Computed values

## triclinic Ir₈Te₅S₇ in P1, +2.4% (001) biaxial strain
PBE0-1/3 results
photon energy at which the absorption coefficient reaches 10 μm⁻¹: 2.119 eV
optical reflectivity at a wavelength of 589 nm: 44.29 %
n(589 nm): 4.940
extinction coefficient k at 589 nm: 0.431
n(193 nm): 2.059
extinction coefficient k at 193 nm: 2.258

## tetragonal Zn₃S₂Se in P4̄m2
B3LYP results
photon energy at which the absorption coefficient reaches 10 μm⁻¹: 4.381 eV
optical reflectivity at a wavelength of 589 nm: 16.95 %
n(589 nm): 2.400
extinction coefficient k at 589 nm: 0.000
n(193 nm): 3.146
extinction coefficient k at 193 nm: 0.994

## orthorhombic Au₄InGaAl₂S₈ in Amm2
mBJ results
photon energy at which the absorption coefficient reaches 10 μm⁻¹: 2.956 eV
optical reflectivity at a wavelength of 589 nm: 21.67 %
n(589 nm): 2.730
extinction coefficient k at 589 nm: 0.166
n(193 nm): 2.402
extinction coefficient k at 193 nm: 1.567

## rhombohedral InSbSeTe₂ in R3m, under 2 GPa
HSE06+D3(BJ) results
photon energy at which the absorption coefficient reaches 10 μm⁻¹: 1.382 eV
optical reflectivity at a wavelength of 589 nm: 51.00 %
n(589 nm): 4.032
extinction coefficient k at 589 nm: 2.756
n(193 nm): 1.218
extinction coefficient k at 193 nm: 1.779

## trigonal Cr₂MoS₂Se₄ in P3m1
r2SCAN+rVV10 results
photon energy at which the absorption coefficient reaches 10 μm⁻¹: 1.353 eV
optical reflectivity at a wavelength of 589 nm: 39.54 %
n(589 nm): 4.002
extinction coefficient k at 589 nm: 1.207
n(193 nm): 1.415
extinction coefficient k at 193 nm: 1.779

## rhombohedral AgYS₂ (silver yttrium sulfide) in R3m
SCAN results
photon energy at which the absorption coefficient reaches 10 μm⁻¹: 2.884 eV
optical reflectivity at a wavelength of 589 nm: 22.92 %
n(589 nm): 2.837
extinction coefficient k at 589 nm: 0.000
n(193 nm): 2.465
extinction coefficient k at 193 nm: 1.882

## GaAlNP in Pmn21
HSE06+D3(BJ) results
photon energy at which the absorption coefficient reaches 10 μm⁻¹: 3.128 eV
optical reflectivity at a wavelength of 589 nm: 24.13 %
n(589 nm): 2.928
extinction coefficient k at 589 nm: 0.093
n(193 nm): 2.819
extinction coefficient k at 193 nm: 2.359

## tetragonal ZnLuAlSe₄ (zinc lutetium aluminum selenide) in I4̄, under 2 GPa
DFT (PBEsol) results
photon energy at which the absorption coefficient reaches 10 μm⁻¹: 2.655 eV
optical reflectivity at a wavelength of 589 nm: 31.92 %
n(589 nm): 3.597
extinction coefficient k at 589 nm: 0.031
n(193 nm): 1.706
extinction coefficient k at 193 nm: 2.136

## orthorhombic tin telluride (SnTe) in Pnma
DFT (PBEsol) results
photon energy at which the absorption coefficient reaches 10 μm⁻¹: 0.812 eV
optical reflectivity at a wavelength of 589 nm: 63.52 %
n(589 nm): 4.045
extinction coefficient k at 589 nm: 4.348
n(193 nm): 0.899
extinction coefficient k at 193 nm: 2.078
measured: SnTe (Fm-3m): refractive index 6.5

## MgZnTiO4 in Cm
hybrid DFT (HSE06) results
photon energy at which the absorption coefficient reaches 10 μm⁻¹: 4.803 eV
optical reflectivity at a wavelength of 589 nm: 11.59 %
n(589 nm): 2.032
extinction coefficient k at 589 nm: 0.000
n(193 nm): 1.837
extinction coefficient k at 193 nm: 0.806

## SiAsS3 in C2/m
r2SCAN+rVV10 results
photon energy at which the absorption coefficient reaches 10 μm⁻¹: 2.391 eV
optical reflectivity at a wavelength of 589 nm: 32.68 %
n(589 nm): 3.669
extinction coefficient k at 589 nm: 0.049
extinction coefficient k at 193 nm: 1.875

## rhombohedral BaSrTl₂I₆ (barium strontium thallium iodide) in R3
SCAN results
photon energy at which the absorption coefficient reaches 10 μm⁻¹: 4.064 eV
optical reflectivity at a wavelength of 589 nm: 12.56 %
n(589 nm): 2.098
extinction coefficient k at 589 nm: 0.000
n(193 nm): 1.483
extinction coefficient k at 193 nm: 1.349

## trigonal HgPbS (mercury lead sulfide) in P3m1
DFT (r2SCAN) results
photon energy at which the absorption coefficient reaches 10 μm⁻¹: 1.508 eV
optical reflectivity at a wavelength of 589 nm: 45.14 %
n(589 nm): 4.541
extinction coefficient k at 589 nm: 1.551
n(193 nm): 0.882
extinction coefficient k at 193 nm: 1.847

## KOsF6 in R-3
hybrid DFT (HSE06) results
photon energy at which the absorption coefficient reaches 10 μm⁻¹: 6.550 eV
optical reflectivity at a wavelength of 589 nm: 4.566 %
n(589 nm): 1.544
extinction coefficient k at 589 nm: 0.000
n(193 nm): 2.071
extinction coefficient k at 193 nm: 0.077

## tetragonal HfTiGe₂O₈ in I4̄, -0.8% (001) biaxial strain
DFT (PBEsol) results
photon energy at which the absorption coefficient reaches 10 μm⁻¹: 2.873 eV
optical reflectivity at a wavelength of 589 nm: 19.11 %
n(589 nm): 2.553
extinction coefficient k at 589 nm: 0.000
n(193 nm): 2.239
extinction coefficient k at 193 nm: 1.260

## cubic Sr₂HfPtO₆ (strontium hafnium platinum oxide) in Fm3̄m, under 2.5 GPa
hybrid DFT (HSE06) results
photon energy at which the absorption coefficient reaches 10 μm⁻¹: 5.113 eV
optical reflectivity at a wavelength of 589 nm: 12.63 %
n(589 nm): 2.103
extinction coefficient k at 589 nm: 0.000
n(193 nm): 2.790
extinction coefficient k at 193 nm: 0.478